Calculated properties

Na₂AuCoO₄ in Pm, at a pressure of 8 GPa by PBEsol => longest Au bond length in the first coordination shell 1.972 angstrom, volumetric change -15.10 %
NaInSe2 in R-3m by PBEsol => calculated direct gap Eg,dir 1.213 eV
La₃Ru₂Ge₃ in C2/m, (010) biaxial strain, ε∥ = +2%, ε⊥ = 0 by r2SCAN => average nearest-neighbor distance 2.730 angstrom, d_min(Ge–first shell) 2.404 angstrom, longest Ge bond length in the first coordination shell 3.833 angstrom
Pt₂In₃ in P3̄m1, ε_[112̄0] = -1%, uniaxial by r2SCAN => average transverse strain 0.365 %
KRbMnF5 in Pmmm by HSE06 => net magnetic moment μ 0.50 μB/atom
YRh2AlGe in P4/nmm by r2SCAN => D(E) averaged from about 0.2 eV below to about 0.2 eV above EF 0.528 states/eV per atom
MgPt2Ni in P4/mmm, spins alternating (100) planes by HSE06 => calculated E_gap 0.00 eV
Sc₈Fe₃RuPd₄ in I4/mmm by r2SCAN => a-axis length 6.429 angstrom, lattice parameter c 12.80 angstrom, calculated density 6.617 g cm⁻³, average nearest-neighbor distance 2.741 angstrom, d_min(Pd–first shell) 2.829 angstrom, longest Pd bond length in the first coordination shell 3.214 angstrom
Ta₂Co₂GeSi in Pmc2₁ by HSE06 => ΔHf -0.46 eV atom⁻¹
Sn₃Sb₂Se₃Te₃ in C2/m by OFR2 => D(E) averaged from about 0.4 eV below to about 0.4 eV above EF 0.340 states/eV per atom
Fe₇Cu in Fm3̄m by r²SCAN+rVV10 => net magnetic moment μ 2.42 μB/atom
Ru2Cu3PtAl6 in P4/mmm by PBEsol => volume 13.3 Å^3/atom
MgTiIrAl in F-43m by vdW-DF-cx => calculated direct gap Eg,dir 1.297 eV
Fe2S3 in C2/m by BLYP => calculated E_gap 0.00 eV
Cu₂Te in Cmcm, (010)-plane biaxial strain: +2% by mBEEF => D(E) averaged from about 0.2 eV below to about 0.2 eV above EF 0.397 states/eV per atom
Cu₂AlBSe₄ in I4̄ by HSE06 => calculated direct gap Eg,dir 2.675 eV, hole effective mass mh* harmonically averaged over directions 0.492 m0
2H-NbSe2 in P63/mmc by RPA@r²SCAN (remark: doubtful: a label or description may not fit the structure that was computed) => ΔHf -0.94 eV atom⁻¹
CuGePSe in R3m, +0.75% biaxial strain in the (10-10) plane by r2SCAN => volume 20.5 Å^3/atom
AgAu2Fe4 in Cmmm by MS-B86bl => D(E) averaged from about 0.2 eV below to about 0.2 eV above EF 0.655 states/eV per atom, spin polarization near EF -51.01 %, max. atomic spin moment ms 2.712 Bohr magnetons
CoNi₁₂Au₃ in P4/mmm by vdW-DF2 => calculated E_gap 0.00 eV
CsCuBr₂ in P4/nmm by PBEsol (remark: without LO-TO splitting) => highest-frequency Γ mode without LO–TO splitting 189 cm-1
Al₄MnPd₅ in P4/mmm by r2SCAN (remark: not the ground state; doubtful) => D(E) averaged from about 0.2 eV below to about 0.2 eV above EF 0.357 states/eV per atom
Li2CoCrO4 in C2/m, +1.5% uniaxial strain along [001], other dimensions held by PBEsol => max. atomic spin moment ms 2.598 Bohr magnetons, energy difference ΔE with respect to the unstrained lattice 1.552 meV/atom, uniaxial stress σ (positive in tension) 4.615 GPa
HfTi₂Cr₂N₅ in R3m by TASK (remark: doubtful) => net magnetic moment μ 0.50 μB/atom